Computed values

GGA-PBEsol run on MgSbSe2I (100) (C2/m), 19.8 Å thick layer finished: electron affinity = 4.47 eV
GGA-PBEsol run on BaMgAl (P4/nmm) finished: density of states within about 0.4 eV of the Fermi level = 0.791 states/eV per atom